Simulation summary

hexagonal TaB2 (10-11) on top of rhombohedral Ga2O3 (0001) / r2SCAN+rVV10 with HSE06 band edges (remark: this method failed a lab check: a barrier's change between two metals on one substrate) / Φ_Bn: 1.44 eV / Φ_Bp: 3.19 eV
Pt_Ni substitutional defect at the interface between NiAl(001) and GaAs(001), 1.56×10¹⁴ per cm² / HSE06 (remark: an idealized interface; the same calculation in r2SCAN failed its lab check on Si and Ge) / barrier height for electrons (Φ_B,n): 0.69 eV / p-type Schottky barrier height: 0.66 eV
GdSi/AlN (10-10) interface / r2SCAN with HSE06 band edges (remark: this method failed its lab check; 4f levels left out) / Φ_Bn: 2.49 eV / Φ_Bp: 3.12 eV
cubic Nb (100) on top of HfO2 (100) (Pca21) / r2SCAN+rVV10 with HSE06 band edges (remark: this method failed a lab check: a barrier's change between two metals on one substrate) / Φ_Bn: 1.46 eV / Φ_Bp: 4.58 eV
Zr3Si2/Si (001) interface, with interfacial Sr / r2SCAN with HSE06 band edges (remark: this method failed its lab check) / Φ_Bn: 0.14 eV / Φ_Bp: 0.98 eV
cubic NiSi2 (111) on top of rhombohedral AlF3 (10-11) / r2SCAN+rVV10 with HSE06 band edges (remark: this method failed a lab check: a barrier's change between two metals on one substrate) / Φ_Bn: 3.75 eV / Φ_Bp: 7.00 eV
I41md NbAs(103) on P63mc CdBr2(0001) [4H polytype] / r2SCAN+rVV10 with HSE06 band edges (remark: this method failed a lab check: a barrier's change between two metals on one substrate) / Φ_Bn: 0.72 eV / Φ_Bp: 3.17 eV
hexagonal Hf (0001) on top of monoclinic V2O5 (001) / r2SCAN+rVV10 with HSE06 band edges (remark: this method failed a lab check: a barrier's change between two metals on one substrate) / Φ_Bn: 0.22 eV / Φ_Bp: 2.61 eV
FeNi/α-Ga2O3 (0001) interface / r2SCAN with HSE06 band edges (remark: this method failed its lab check) / Φ_Bn: 1.26 eV / Φ_Bp: 3.37 eV
monolayer PdSe2 on ZrTe2 / r2SCAN+rVV10 with HSE06 band edges (remark: this method failed a lab check: a barrier's change between two contacts, against spectra) / Φ_Bn: 1.273 eV / Φ_Bp: 0.972 eV
cubic LuMg (110) on top of hexagonal ZnO (11-20) / r2SCAN+rVV10 with HSE06 band edges (remark: this method failed a lab check: a barrier's change between two metals on one substrate) / Φ_Bn: -0.06 eV / Φ_Bp: 2.58 eV
CuZn (110) on top of corundum-type Al2O3 (0001) / r2SCAN+rVV10 with HSE06 band edges / Φ_Bn: 5.06 eV
GdSi2/SiGe (110) interface / r2SCAN with HSE06 band edges (remark: 4f levels left out) / Φ_Bn: 0.91 eV / Φ_Bp: 0.12 eV
GaN/a-Sm0.9Nb0.1O1.6 interface / r2SCAN with hybrid band edges (remark: a learned potential made the glass; this method failed a lab check: barrier for electrons; 4f levels left out) / conduction-band edge of Sm0.9Nb0.1O1.6 above that of GaN: 1.298 eV
trigonal PtSe2 (0001) on top of rhombohedral LaAlO3 (0001) / r2SCAN+rVV10 with HSE06 band edges (remark: this method failed a lab check: a barrier's change between two metals on one substrate) / Φ_Bn: 2.96 eV / Φ_Bp: 2.28 eV
Rh(001) on ZrO2(−111) (baddeleyite structure) / r2SCAN+rVV10 with HSE06 band edges / Φ_Bn: 2.06 eV
ScPd/ZnO (0001) interface / r2SCAN with HSE06 band edges (remark: this method failed its lab check) / Φ_Bn: -0.87 eV / Φ_Bp: 3.37 eV
Ni3Sn4/GaSb (110) interface / r2SCAN with HSE06 band edges (remark: this method failed its lab check) / Φ_Bn: 0.37 eV / Φ_Bp: 0.17 eV
Pbcn W2C(010) on R3m InGaZnO4(11-20) / r2SCAN+rVV10 with HSE06 band edges (remark: this method failed a lab check: a barrier's change between two metals on one substrate) / Φ_Bn: -0.11 eV / Φ_Bp: 3.09 eV
P6422 TaSi2(10-11) on Pnma Ca2Si(001) / r2SCAN+rVV10 with HSE06 band edges (remark: this method failed a lab check: a barrier's change between two metals on one substrate) / Φ_Bn: 0.25 eV / Φ_Bp: 0.42 eV
Hf (0001) on top of SrHfO3 (001) / r2SCAN+rVV10 with HSE06 band edges / Φ_Bn: 1.05 eV
hexagonal Ti3Al (0001) on top of hexagonal BaAl2O4 (0001) / r2SCAN+rVV10 with HSE06 band edges (remark: this method failed a lab check: a barrier's change between two metals on one substrate) / Φ_Bn: 1.18 eV / Φ_Bp: 4.45 eV
Pm-3m ThTe(100) on P4/nmm WO3(001) / r2SCAN+rVV10 with HSE06 band edges (remark: this method failed a lab check: a barrier's change between two metals on one substrate) / Φ_Bn: -1.02 eV / Φ_Bp: 2.68 eV
Pm-3m BaMoO3(100) on Pnma Ca2Si(001) / r2SCAN+rVV10 with HSE06 band edges (remark: this method failed a lab check: a barrier's change between two metals on one substrate) / Φ_Bn: 0.64 eV / Φ_Bp: 0.04 eV